We ran PET-MAD-S 1.6 (machine-learned potential) on Y₄Al₄Ge₃Si [Amm2] (+3% (001) biaxial strain, out-of-plane dimension fixed) and found that its energy relative to the unstrained structure is 21.34 meV/atom and its average in-plane normal stress (+ tensile, − compressive) is 5.302 GPa.

We ran GGA-PBE on Fe₂CoPd [P4/mmm] and found that its net spin moment is 1.9 μB per atom.

When In5Ga3Te8 [C2] is calculated with HSE06 (remark: doubtful: the cell may not be fully relaxed), the calculated energy band gap is 0.6 eV.

When ordered Hf₀.₇₅Ti₀.₂₅O₂ [Cmmm] is calculated with SCAN (remark: doubtful: it includes the strain energy of another functional's geometry), the heat of formation is -3.6 eV atom⁻¹.

When ordered Ga₀.₅Al₀.₅P [P-4m2] (biaxial ε_∥ = +2%, (001) plane) is calculated with PET-OMAD-S (machine-learned potential), the average volume per atom is 21 Å³ per atom.

We ran GGA-PBEsol on ordered Hf₀.₅Ti₀.₅O₂ [I-4m2] (+2% uniaxial strain parallel to [001]) and found that its average volume per atom is 13 Å³ per atom.

When MnCo₃Ni [R3m] (at 2 GPa) is calculated with r²SCAN, the density of electronic states g(E) within roughly 0.2 eV on either side of the Fermi level is 0.910 states/eV per atom, the spin polarization near the Fermi level is -51.21 % and the largest single-site spin moment (m_max) is 2.739 μB.

We ran Stillinger-Weber (force field) on Cd₂Zn₂S₃Se [Cm] and found that its lowest zone-centre optic mode frequency (negative when imaginary) is 88.60 cm^-1.

When MgSnO₂ [P4mm] is calculated with HSE06@PBE, the calculated E_g (direct) is 2.491 eV.

We ran r2SCAN+D3(BJ) on ordered AlSe₀.₅S₀.₅ [R3m] and found that its average volume per atom is 23 Å³ per atom.

When Co2GeSi [P4/mmm] is calculated with MACE-MPA-0 (machine-learned potential), the heat of formation is -0.2 eV atom⁻¹.

When YInH₆O₆ [P-6] is calculated with GGA-PBEsol, the heat of formation is -1.6 eV atom⁻¹.

We ran GGA-PBEsol on LaLuO₃ [P-3m1] and found that its directionally averaged hole effective mass (harmonic mean) is 5.794 m0, its Voigt–Reuss–Hill shear modulus is 32.81 GPa, its E_Hill is 91.27 GPa, its elastic stiffness coefficient c11 is 221.1 GPa and its elastic stiffness coefficient c12 is 155.6 GPa.

When Y₂HfSiO₇ [Cm] (+1% uniaxial strain parallel to [001]) is calculated with LDA, the lattice parameter along the a axis is 6.733 angstrom, the unit cell dimension b is 9.021 angstrom, the lattice parameter c is 5.174 angstrom, the mass per unit volume is 5.337 g/cc, the ⟨d_NN⟩ is 1.841 angstrom and the shortest bond length from Si to its first coordination sphere is 1.630 angstrom.

When Ga₅N₂As₃ [C2] (biaxial ε_∥ = -3%, (100) plane) is calculated with GGA-PBEsol, the energy relative to the unstrained structure is 17.69 meV/atom and the average in-plane normal stress (+ tensile, − compressive) is -5.615 GPa.

When Ti3ReS8 [P-6m2] (at 0.5 GPa) is calculated with rev-vdW-DF2, the density of electronic states g(E) within roughly 0.4 eV on either side of the Fermi level is 0.413 states/eV per atom.

We ran PBE+D3(BJ) on HfSnS₃Se [Cm] (biaxial ε_∥ = -1%, (001) plane) (remark: doubtful) and found that its density of electronic states g(E) within roughly 0.2 eV on either side of the Fermi level is 0.118 states/eV per atom.

When MnRhSb₆ [C2/m] is calculated with GGA-PBE, the density of electronic states g(E) within roughly 0.4 eV on either side of the Fermi level is 0.440 states/eV per atom, the spin polarization near the Fermi level is -77.50 % and the largest single-site spin moment (m_max) is 2.121 μB.

We ran MACE-MPA-0 (machine-learned potential) on Co₃Bi₂Te₂ [C2/m] (remark: without LO-TO splitting) and found that its highest Γ-point phonon frequency is 246 cm^-1.

We ran GGA-PBEsol on ordered Hf₀.₇₅Zr₀.₂₅Se₂ [Amm2] and found that its average volume per atom is 23 Å³ per atom.

When ordered Hg₀.₅Cd₀.₅Se [P3m1] is calculated with WC, the heat of formation is -0.4 eV atom⁻¹.

When ordered Sc₀.₅Al₀.₅N [I4₁/amd] is calculated with r²SCAN (remark: doubtful: it includes the strain energy of another functional's geometry), the total-energy difference E − E_P3m1 is -35.31 meV/atom.

When MnPtNi₆ [Pmm2] is calculated with MACE-MPA-0 (machine-learned potential), the Voigt–Reuss–Hill shear modulus is 77.11 GPa, the E_Hill is 203.7 GPa, the ν (Hill average) is 0.321, the longitudinal wave velocity of the polycrystalline aggregate is 5.261 km s⁻¹, the polycrystalline transverse sound velocity is 2.703 km s⁻¹ and the θ_D from the mean sound velocity is 395.4 K.

When ordered OsGe₀.₂₅Si₀.₇₅ [R3] is calculated with GGA-PBE, the directionally averaged hole effective mass (harmonic mean) is 1.156 m0.